Calculated properties

Compound & Symmetry & measured & Method & Enthalpy of formation [eV/atom] \\
\hline
Na₄P₂Se₆ & C2/m, No. 12 & - & r²SCAN+rVV10 & -0.8 \\
ScCu2Si2 & I4/mmm & - & r2SCAN meta-GGA & -0.5 \\
Ta₃NbOs₂ & Cmmm, No. 65 & - & r2SCAN meta-GGA & -0.4 \\
Ba2SnSbS5 & Cmc21 & - & r²SCAN+rVV10 & -1.3 \\
Na₂TlOsBr₈ & P2/m, No. 10 & - & r²SCAN+rVV10 & -0.8 \\
Ca₂AlTaO₆ & P4mm, No. 99 & - & r2SCAN meta-GGA & -3.3 \\
NaBC₆H₃F₅ & P2₁, No. 4 & - & r²SCAN+rVV10 & -0.7 \\
Ni₄Zn₃Ga & Pmma, No. 51 & - & r2SCAN meta-GGA & -0.3 \\
LaIrGeN & P4/nmm & - & r2SCAN meta-GGA & -1.0 \\
W₃B₂ & P4/mbm, No. 127 & - & r2SCAN meta-GGA & -0.3 \\
ScHfCo₂ & Fm3̄m, No. 225 & - & r2SCAN meta-GGA & -0.4 \\
ScHf₂AgN & P4/mmm, No. 123 & - & r2SCAN meta-GGA & -0.9 \\
Y₂Pt₃AlGe₄ & P4̄m2, No. 115 & - & r2SCAN meta-GGA & -0.9 \\
HgInZrI₆ & P312, No. 149 & - & r²SCAN+rVV10 & -0.7 \\
MoMn2P & Cmcm & - & r2SCAN meta-GGA & -0.4 \\
alpha-P₄S₇ & - & formation enthalpy -257.4 kJ/mol (298 K) & r²SCAN+rVV10 & -0.2 \\
Cs₃Rb₂Cl₃F₂ & I4/mmm, No. 139 & - & r²SCAN+rVV10 & -2.5 \\
YZr8 & I4/mmm & - & r2SCAN meta-GGA & 0.1 \\
LaCuAuSn₂ & P4/nmm, No. 129 & - & r2SCAN meta-GGA & -0.6 \\
YIrC₂ & Amm2, No. 38 & - & r2SCAN meta-GGA & -0.4 \\
K₂Ce₂PuSe₆ & C2/m, No. 12 & - & r²SCAN+rVV10 & -1.9 \\
Tl₂VHCl₆ & P2₁/c, No. 14 & - & r²SCAN+U+rVV10 & -1.2 \\
inverse perovskite Ca₃TlN & - & - & r2SCAN meta-GGA & -0.8 \\
Li₂EuGeSe₃S & Cm, No. 8 & - & r2SCAN meta-GGA & -1.3 \\